First-principles data

1. K$_{4}$In$_{4}$Ge$_{19}$ [#218], (111) surface: r2SCAN meta-GGA (remark: may be polar) surface energy 0.66 J/m^2
2. ullmannite-type IrSbS: r2SCAN+D4 calculated minimum direct band gap 1.87 eV
3. SrLu$_{3}$GaSiO$_{9}$ [#14]: r2SCAN meta-GGA volumetric mass density 7.01 g cm⁻³, cohesive energy 6.54 eV/atom
4. Cu$_{2}$ZnBeTe$_{4}$ [#121]: r2SCAN+rVV10 volumetric mass density 5.97 g cm⁻³, energy relative to the most stable decomposition products 51 meV/atom, cohesive energy 3.21 eV/atom, N(E$_{F}$) 0.52 per eV per atom
5. Sr$_{2}$LaO$_{3}$ [#139], wavelength: 633, thickness: 10: DFT (PBEsol) polarization contrast in reflectance at 633 nm 20 points, mean absorption cross section per unit volume of a small sphere in water at wavelengths from 400 to 700 nm 11.2 μm² per μm³, mean absorption cross section per unit volume of a small sphere in water at wavelengths from 700 to 1350 nm 41.3 μm² per μm³, average interband ε$_{2}$ from 800 to 2500 nm 1.1
6. CaGeO$_{3}$ (calcium metagermanate) [#148], (2$\bar{1}$$\bar{1}$3) surface: r2SCAN meta-GGA IP 5.96 eV
7. PtTe$_{5}$ [#164]: r2SCAN+D4 G 21 GPa, E-modulus 52 GPa
8. Ge$_{2}$TeO$_{6}$ [#162]: r2SCAN+rVV10 mean atomic volume 10.9 Å³ per atom